With r²SCAN+D3(BJ), we obtain for AlIn2GaSe2S2 (Cm, No. 8) (remark: doubtful) a conduction-band effective mass of 0.34 m_0.

With HSE06 hybrid DFT, we obtain for IrPTe(001) surface (P21/c, No. 14) (t_film = 9.1 Å) (remark: doubtful: it includes the strain energy of another functional's geometry) an E_surf of 1.1 J/m².

With r2SCAN meta-GGA, we obtain for CrPdAg2 (P4/mmm, No. 123) a cell volume per atom of 16 Å³ per atom.

Calculations on substitutional Pb on the S site (site 1 of 3) in Cu2C3S3 (P-1, No. 2) (1/12 substitution) with HSE06 hybrid DFT yield an electronic density of states near the Fermi level (within about 0.4 eV) of 0.118 states/eV per atom.

With r2SCAN meta-GGA, we obtain for a neutral Ge-on-W antisite (next to 3 Ge and 7 Si) in W3GeSi5 (Fmm2) (27-atom cell) an electronic density of states near the Fermi level (within about 0.4 eV) of 0.212 states/eV per atom.

Calculations on substitutional Zr on the Hf site in MgHfPd2 (Fm-3m, No. 225) (1/8 substitution) with r2SCAN meta-GGA yield an a-axis lattice constant of 6.481 angstrom, a ⟨dNN⟩ (dopant site, 8-fold coordination) of 2.827 angstrom and a relative variation of the volume per atom of 0.255 %.

Calculations on substitutional In on the Mg site in CaMgLaAg (P4mm, No. 99) (1/8 substitution) with r²SCAN+SOC yield an electronic density of states near the Fermi level (within about 0.4 eV) of 0.806 states/eV per atom.

Calculations on CoNi(010) surface (Pnma, No. 62) (t_film = 7.9 Å) with HSE03 (remark: doubtful: it includes the strain energy of another functional's geometry) yield an E_surf of 1.5 J/m².

With MACE-MPA-0+D3(BJ) (machine-learned potential), we obtain for substitutional C on the N site (site 6 of 8) in YScN2 (Pmm2, No. 25) (1/16 substitution) a ΔE_sub of 3.8 eV.

Calculations on BaCuO2 (P3121, No. 152) with DFT (PBEsol) yield a lowest zone-center optical phonon frequency (negative if imaginary) of 73.42 cm⁻¹.

With r2SCAN meta-GGA, we obtain for a (001) thin film of Ba4PtP (thickness ≈ 10 Å, indices referred to the ordered cell, Pd substituted for the outermost Pt) an electronic density of states near the Fermi level (within about 0.2 eV) of 0.832 states/eV per atom.

With MACE-MPA-0 (machine-learned potential), we obtain for K4AuCuAsP (Cm, No. 8) a transverse sound velocity vt of the polycrystalline aggregate of 1.638 km/s and a Debye characteristic temperature from elastic data of 178.7 K.

With DFT (PBEsol), we obtain for Ti3ZnN (Cmcm) an electronic density of states near the Fermi level (within about 0.4 eV) of 0.712 states/eV per atom.

Calculations on a neutral In-on-Zn antisite in ZnInF5 (C2/c) (28-atom cell, from the pure elements) with SevenNet-0 (machine-learned potential) yield a formation enthalpy of -0.3 eV.

Calculations on ZrCo4P2 (P42/mnm) with r2SCAN meta-GGA (remark: doubtful; without LO-TO splitting) yield a highest phonon wavenumber at q = 0 (without LO–TO splitting) of 397 cm⁻¹.

With HISS, we obtain for the (001) surface of YCu4 (I4/mmm) (4.4 Å film) a calculated E_gap of 0.0 eV.